DFT results

MgO in Fm-3m, N on O's site next to Ti on Mg's site, charge +2, spin 1/2, about C2v symmetry, nucleus: O with 1 Ti at 1.98 Å and 5 Mg at 2.14 to 2.28 Å, 2.81 Å from the atom with the most spin, mean of 4 alike; PBEsol on HSE06 geometries; isotropic part of the ¹⁷O hyperfine tensor -1.44 MHz; ¹⁷O anisotropic HFCC A_aniso (A∥ = A_iso + 2A_aniso) -4.30 MHz; nuclear quadrupole coupling constant of ¹⁷O -0.64 MHz; integrated spin magnetization in the atom's Voronoi volume 0.024 electrons